First-principles data

According to PBEsol on HSE06 geometries, a complex of a substitutional gallium impurity at the indium site and a substitutional zinc impurity at the indium site in bixbyite In2O3 (Ia-3) (charge 0, spin 1/2, on the In site with 6 O at a mean 2.18 Å and the In site with 6 O at a mean 2.19 Å, about C1 symmetry, nucleus: In with 6 O at 2.13 to 2.31 Å, 2.31 Å from the atom with the most spin) (remark: a lower, rearranged state exists; the isotropic part lacks core polarization) has an indium-115 isotropic HFC constant of -53.9 MHz and a b(¹¹⁵In) (A∥ = a + 2b) of -1.97 MHz.